DFT (r2SCAN) predicts that the Si atom occupying one Al site at a Σ11 (113)/[1-10] symmetric tilt grain boundary in Cu3Au-type Al3Sc (1 solute atom per 1.11 nm²) (remark: not checked against measurements) has a min E_seg vs. substitutional solute in bulk Al3Sc (E_seg < 0: segregation favored) of -0.31 eV.

DFT (PBEsol) gives the Sc_Al substitutional defect at the Al3Sc(111)/Ti(0001) coincidence-lattice interface (1 antisite per 0.87 nm², 1:4 surface-cell coincidence, twist 0°, Ti strain -1.6% and -1.6%) (remark: not checked against measurements; an idealized interface, with no sites tried inside the Ti) a min E_seg vs. substitutional solute in bulk Al3Sc (E_seg < 0: segregation favored) of -0.13 eV.